Q: What does optB88-vdW//rev-vdW-DF2 give for the reaction of adsorbed MoO2Br2 with adsorbed AlH2 to form adsorbed AlH2Br and MoO2Br on Mo(110) (remark: the same calculation in rev-vdW-DF2 missed its lab check; only an estimate, as no saddle converged)?
A: The activation barrier from the separately adsorbed reactants is 0.76 eV.